DFT results

At the rev-vdW-DF2 level, a bilayer of GaSe-type GaInS2 (S-Ga-In-S from the bottom) on GaSe in AbbA BccB stacking (sites lettered from the bottom, anions in capitals, strained to a common lattice) (remark: not checked against measurements; sensitive to the choice of valence shells) shows a van der Waals gap (distance between facing atomic planes) of 3.127 Å.